First-principles data

gadolinium scandate [P6<sub>3</sub>/mmc], (10-10) facet, ScO<sub>2</sub>-terminated, with Gd<sub>2</sub>O<sub>2</sub> beneath, from the bulk band edges by r2SCAN -> ionization potential 5.7 eV
barium strontium oxide Ba<sub>3</sub>Sr<sub>4</sub>O<sub>7</sub> [Immm], (011) facet, terminated by a half layer of O, with Sr, O, Sr, O and Ba beneath, from the bulk band edges by HSE06 -> ionization potential 4.2 eV